First-principles data

Within DFT-HSE06, TiAlRu (space group Pmma, #51) (m/n superlattice, m = 2, n = 2) is found to have a calculated bandgap of 0.0 eV. BaSr3In4As2P2 (space group Cm, #8) (m/n superlattice, m = 2, n = 2) was studied in HISS, where its calculated bandgap equals 0.0 eV. Experimentally, KTa0.5Nb0.5O3 (alloy) has a band gap of 3.6 eV. K2TaNbO6 (space group R3m, #160) (m/n superlattice, m = 2, n = 2) was studied in vdW-DF-cx, where its calculated bandgap equals 2.2 eV. Within DFT-HSE06, CoNi3Se4 (space group P-43m, #215) (remark: doubtful) is found to have a calculated bandgap of 0.0 eV. In the lab, Ni (Fm-3m) shows a band gap of 0 eV (a metal, no gap). Within DFT-PBEsol, nickel (Ni) is found to have a calculated bandgap of 0.0 eV. Within PBEsol+SOC, RuCoCuAl (space group P4mm, #99) is found to have a calculated bandgap of 0.0 eV. Within DFT-r2SCAN, Dy2VAsO8 (space group I-4m2, #119) (m/n superlattice, m = 1, n = 1) is found to have a calculated bandgap of 0.5 eV. Within DFT-HSE06, AgIn (space group Pnma, #62) is found to have a calculated bandgap of 0.0 eV. Within r2SCAN+rVV10, MnNiSeS (space group P-4m2, #115) (m/n superlattice, m = 4, n = 4) is found to have a calculated bandgap of 0.0 eV. Within GW (G0W0 from r2SCAN), IrSnSe (space group P21/c, #14) is found to have a calculated bandgap of 1.0 eV. Ba3SrCa4Si4 (space group Pm) was studied in HSEsol, where its calculated bandgap equals 0.7 eV. Within DFT-HSE06, ordered BaMg0.75Cd0.25 (space group Im-3m, #229) is found to have a calculated bandgap of 0.0 eV. Within AM05, ordered Mg0.5Cd0.5Te (space group C2/m, #12) is found to have a calculated bandgap of 0.0 eV. As measured, NaNbO3 (Pm-3m) has a band gap of 3.29 eV (cubic perovskite). cubic sodium niobium oxide was studied in DFT-HSE06, where its calculated bandgap equals 3.0 eV. ordered Cr5Sn0.5Ge0.5 (space group Cmmm, #65) (m/n superlattice, m = 1, n = 1) was studied in AM05, where its calculated bandgap equals 0.0 eV. Within MS-B86bl, LaAuCuGaSn (space group P4/nmm, #129) (m/n superlattice, m = 1, n = 1) is found to have a calculated bandgap of 0.0 eV. Within DFT-PBEsol, In2GaAlSb2As2 (space group Cm) (4 + 4 superlattice) is found to have a calculated bandgap of 0.0 eV. Experiment gives In0.5Ga0.5As (alloy) a band gap of 0.8 eV (polycrystal, 100 K, direct, n = 5e16 to 2.5e18 cm-3, photoconductivity). Within DFT-HSE06, ordered In0.5Ga0.5As (space group P3m1, #156) (m/n superlattice, m = 2, n = 2) is found to have a calculated bandgap of 0.5 eV. Within GW (G0W0 from HSE06), Cd2MgSe2Te (space group Imm2) is found to have a calculated bandgap of 2.2 eV. Within r2SCAN+rVV10, MnSnNi6 (space group P4/mmm) (2 + 2 superlattice) is found to have a calculated bandgap of 0.0 eV. Measurements on ZnO (phase not stated) find a band gap of 3.2 eV (probably optical gap). rock-salt zinc(II) oxide (space group Fm-3m, #225) was studied in PBEsol0, where its calculated bandgap equals 3.4 eV. Within DFT-HSE06, Ta2Mo2CoIrRh2 (space group Pmmm, #47) (m/n superlattice, m = 1, n = 1) is found to have a calculated bandgap of 0.0 eV. Ti2Pb (space group Cmcm, #63) was studied in DFT-HSE06, where its calculated bandgap equals 0.0 eV. Within DFT-HSE06, Li4Ag (space group I4/m, #87) is found to have a calculated bandgap of 0.0 eV. Within DFT-PBEsol, CaLaCu2Si4 (space group Amm2, #38) is found to have a calculated bandgap of 0.0 eV. Within DFT-r2SCAN, GdErB3C2 (space group Pmmm) (2 + 2 superlattice) is found to have a calculated bandgap of 0.0 eV. Within HSE03, BeCu2SiSe2S2 (space group Amm2) (1 + 1 superlattice) (remark: doubtful: the cells may differ in a second way, such as a distortion that only some of them made, so their differences needn't come from the stated change) is found to have a calculated bandgap of 0.5 eV. Within DFT (LDA), Hf2Al (space group Cmcm, #63) is found to have a calculated bandgap of 0.0 eV. Measurements on TiO2 (P42/mnm) find a band gap of 3.0 eV (rutile, direct). rutile titania was studied in DFT-HSE06, where its calculated bandgap equals 3.4 eV. Within DFT-HSE06, CsRb3Pt2Bi2Sb2 (space group Cm, #8) (m/n superlattice, m = 2, n = 2) is found to have a calculated bandgap of 1.0 eV. TiGeO4 (space group P-421m) (2 + 2 superlattice) was studied in DFT-HSE06, where its calculated bandgap equals 3.3 eV. Within DFT-r2SCAN, ordered Sn0.5Ge0.5O2 (space group P-421m, #113) (m/n superlattice, m = 2, n = 2) is found to have a calculated bandgap of 1.8 eV.